| compound | space group | case | theory | remark | result |
|---|---|---|---|---|---|
| monoclinic ZrO2 | - | substitutional Cl on the O site (Cl_O), at the O site with 3 Zr neighbors (average distance 2.09 Å), spin moment 0 μB in the +1 charge state and 1 μB in the 0 charge state | DD-r²SCAN | from an extrapolated curve; such barriers missed their lab check, and real ones can be far lower | classical electron capture barrier at charge +1 from the configuration coordinate diagram 0.00 eV; Eb (Marcus), electron capture, q = +1 0.00 eV |
| 4H-SiC | P63mc, No. 186 | complex of a H interstitial and substitutional Mg on the Si site (H_i–Mg_Si), at the k site of Si, total magnetic moment 1 μ_B for q = 0 and 0 μ_B for q = -1 | r²SCAN | such barriers missed their lab check, and real ones can be far lower | classical h⁺ capture barrier (CCD curve crossing, q_initial = -1) 0.12 eV; Marcus barrier for hole capture in charge state -1 0.06 eV |
| tetragonal SrTiO3 | - | substitutional Rh on the Ti site (Rh_Ti), total magnetic moment 2 μB for q = +1 and 1 μB for q = 0 | DD-r²SCAN | depends on the cell's size; may include a distortion of the host itself; from an extrapolated curve; such barriers missed their lab check, and real ones can be far lower | classical electron capture barrier at charge +1 from the configuration coordinate diagram 0.83 eV; classical h⁺ capture barrier (CCD curve crossing, q_initial = 0) 0.03 eV |
| beta-Ga2O3 | - | substitutional Cd on the Ga site (Cd_Ga), at the Ga site with 6 O neighbors (average distance 2.00 Å), spin moment 2 μB in the +1 charge state and 1 μB in the 0 charge state | HISS | from an extrapolated curve; such barriers missed their lab check, and real ones can be far lower | classical electron capture barrier at charge +1 from the configuration coordinate diagram 1.29 eV |
| anatase TiO2 | I41/amd | N on O's site, net spin 0 μB at charge +5 and 1 μB at charge +4 | HSE06 | it has rearranged away from the named sites; one charge is never the lowest (negative U); from an extrapolated curve; such barriers missed their lab check, and real ones can be far lower | classical electron capture barrier at charge +5 from the configuration coordinate diagram 0.00 eV; Eb (Marcus), electron capture, q = +5 0.00 eV |
| α-Al2O3 | R-3c | Si on Al's site, net spin 1 μB at charge -2 and 0 μB at charge -3 | HISS | one vibration describes it poorly; such barriers missed their lab check, and real ones can be far lower | classical electron capture barrier at charge -2 from the configuration coordinate diagram 0.32 eV; Eb (Marcus), electron capture, q = -2 0.21 eV |
| monoclinic HfO2 | - | complex of an O vacancy and substitutional N on the O site (V_O–N_O), 3-fold Hf-coordinated O site (mean distance 2.08 Å) and 3-fold Hf-coordinated O site (mean distance 2.08 Å), total magnetic moment 1 μB for q = +2 and 0 μB for q = +1, metastable configuration for q = +1 | HISS | one charge is never the lowest (negative U); such barriers missed their lab check, and real ones can be far lower | classical electron capture barrier at charge +2 from the configuration coordinate diagram 1.60 eV; Eb (Marcus), electron capture, q = +2 1.44 eV |
| GaAs | - | substitutional Au on the Ga site (Au_Ga), total magnetic moment 1 μB for q = -1 and 0 μB for q = -2 | DD-r²SCAN | from an extrapolated curve; such barriers missed their lab check, and real ones can be far lower | classical h⁺ capture barrier (CCD curve crossing, q_initial = -2) 1.05 eV |
| HfZrO4 | Pc, No. 7 | substitutional N on the O site (N_O), O site, 2 Hf + 2 Zr neighbours at a mean 2.19 Å, net moment 1 μB at charge +6 and 0 μB at charge +5 | HSE06 | it has rearranged away from the named sites; one charge is never the lowest (negative U); an unsure charge correction; the carrier changes its orbital on the way; a lower structure may be missing; the host also self-traps holes; such barriers missed their lab check, and real ones can be far lower | classical h⁺ capture barrier (CCD curve crossing, q_initial = +5) 0.28 eV |
| Ge | - | complex of a substitutional Sb impurity and a substitutional P impurity (Sb_Ge–P_Ge), total magnetic moment 0 μB for q = +2 and 1 μB for q = +1 | HSE06 | one charge is never the lowest (negative U); the pair isn't bound at some charges; from an extrapolated curve; such barriers missed their lab check, and real ones can be far lower | classical electron capture barrier at charge +2 from the configuration coordinate diagram 0.05 eV; Eb (Marcus), electron capture, q = +2 0.01 eV; Marcus barrier for hole capture in charge state +1 0.09 eV |
| rhombohedral LaAlO3 | R-3c | Sb on Al's site, net spin 0 μB at charge +2 and 1 μB at charge +1 | HSE06 | one charge is never the lowest (negative U); such barriers missed their lab check, and real ones can be far lower | classical h⁺ capture barrier (CCD curve crossing, q_initial = +1) 2.08 eV |
| diamond cubic Si | Fd-3m | Au on Si's site next to Sn on Si's site, net spin 1 μB at charge 0 and 0 μB at charge -1 | HSE06 | from an extrapolated curve; such barriers missed their lab check, and real ones can be far lower | classical h⁺ capture barrier (CCD curve crossing, q_initial = -1) 0.74 eV |
| monoclinic InGaZnO4 | P2/m, No. 10 | complex of a Zn-on-Ga antisite and substitutional N on the O site (Zn_Ga–N_O), ordered-cation cell, O site, neighbours 2 Ga + 2 Zn, d_avg = 1.99 Å, M = 2 μB (q = +2), M = 1 μB (q = +1), metastable at q = +2 | r²SCAN | one charge is never the lowest (negative U); from an extrapolated curve; such barriers missed their lab check, and real ones can be far lower | classical electron capture barrier at charge +2 from the configuration coordinate diagram 0.03 eV; Eb (Marcus), electron capture, q = +2 0.08 eV; Marcus barrier for hole capture in charge state +1 0.16 eV |
| hexagonal La2O3 | P-3m1 | Cu on La's site, net spin 2 μB at charge +2 and 1 μB at charge +1 | HSE06 | it has rearranged away from the named sites; the same atoms are lower as another defect; the host also self-traps holes; from an extrapolated curve; such barriers missed their lab check, and real ones can be far lower | classical h⁺ capture barrier (CCD curve crossing, q_initial = +1) 0.06 eV; Marcus barrier for hole capture in charge state +1 0.06 eV |
| wurtzite GaN | P63mc | Li on Ga's site next to S on N's site, net spin 1 μB at charge 0 and 0 μB at charge -1 | HISS | from an extrapolated curve; such barriers missed their lab check, and real ones can be far lower | classical h⁺ capture barrier (CCD curve crossing, q_initial = -1) 0.08 eV |
| AlN | - | substitutional Pd on the Al site (Pd_Al), total magnetic moment 1 μB for q = +2 and 2 μB for q = +1 | DD-r²SCAN | such barriers missed their lab check, and real ones can be far lower | classical h⁺ capture barrier (CCD curve crossing, q_initial = +1) 0.00 eV; Marcus barrier for hole capture in charge state +1 0.00 eV |
| cubic Y2O3 | Ia-3, No. 206 | substitutional Zn on the Y site (Zn_Y), at the Y site with 6 O neighbors (average distance 2.28 Å), spin moment 2 μB in the +1 charge state and 1 μB in the 0 charge state | HSE06 | the same atoms are lower as another defect; the carrier changes its orbital on the way; the host also self-traps holes; such barriers missed their lab check, and real ones can be far lower | classical h⁺ capture barrier (CCD curve crossing, q_initial = 0) 0.01 eV; Marcus barrier for hole capture in charge state 0 0.02 eV |
| beta-Si3N4 | - | complex of substitutional C on the Si site and substitutional B on the Si site (C_Si–B_Si), net magnetization 1 μB (q = 0), 0 μB (q = -1), metastable geometry for q = -1 | r²SCAN | the pair isn't bound at some charges; from an extrapolated curve; such barriers missed their lab check, and real ones can be far lower | classical h⁺ capture barrier (CCD curve crossing, q_initial = -1) 0.04 eV; Marcus barrier for hole capture in charge state -1 0.02 eV |